Computed values

At the r2SCAN + T-matrix and Boltzmann transport level, a Sn$_{\mathrm{Al}}$ center in aluminum nitride (charge state +1, free-carrier scattering neglected, defect concentration 1 × 10²⁰ cm⁻³, directionally averaged) (remark: this method missed its lab check on dopants that give free carriers; the defect's scattering is probably a little low) shows a loss of lattice thermal conductivity (LTC) at 300 K of 60 % and an added lattice thermal resistivity Δ(1/κ$_{L}$) at 300 K of 4.4 m K/kW.
At the PBEsol (partly with r2SCAN force constants) + T-matrix and Boltzmann transport level, an Ag$_{\mathrm{i}}$ center in silicon (charge state +1, free-carrier scattering neglected, defect concentration 1 × 10²⁰ cm⁻³) (remark: the same calculation in r2SCAN missed its lab check on dopants that give free carriers) shows a loss of lattice thermal conductivity (LTC) at 300 K of 59 % and an added lattice thermal resistivity Δ(1/κ$_{L}$) at 300 K of 11 m K/kW.